Simulation summary

a-InGaZnO$_{4}$, O atom (bonded to 2 In and 1 Ga; 3.25 Å from the defect) at an O vacancy holding two H (charge +2; as one H on metal and a hydroxyl; the missing O was bonded to 2 In and 1 Zn; nearest metals In at 2.0 Å, In at 2.3 Å, Zn at 2.7 Å, Ga at 3.4 Å and Ga at 3.6 Å) / r2SCAN (remark: such values missed their lab check; a learned potential made the glass; the structure isn't a minimum in HSE06) / quadrupole coupling C_Q of ¹⁷O 4.38 MHz / field-gradient asymmetry η 0.34